Cd₅S₄Se in I4/m, tetragonal
functional: HSE03
calculated bandgap energy: 0.79 eV

FePt₂Ni in P4/mmm, tetragonal, +0.75% biaxial strain parallel to (001)
functional: DFT-r2SCAN
calculated bandgap energy: 0.00 eV

BaBi₂ in P2₁/m, monoclinic
functional: DFT-HSE06
calculated bandgap energy: 0.00 eV

BaSe₂Mo₂O₁₁ in Cmc2₁, orthorhombic, +1.5% biaxial strain parallel to (010)
functional: optB88-vdW
calculated bandgap energy: 2.24 eV

Co₄ZnIn₃ in P4/mmm, tetragonal
functional: AM05
calculated bandgap energy: 0.00 eV

NiMoF₆ in R3̄, rhombohedral
functional: DFT-r2SCAN
calculated bandgap energy: 0.58 eV

RuCo₂Ni₂Si₁₀ in R3m, rhombohedral, -3.6% biaxial strain in (0001), no Poisson relaxation
functional: HISS
calculated bandgap energy: 0.00 eV

Hf₃S₂Se₂Te₂ in P3m1, trigonal, +3.6% shear, axes [11̄00] and [0001]
functional: rev-vdW-DF2
calculated bandgap energy: 0.00 eV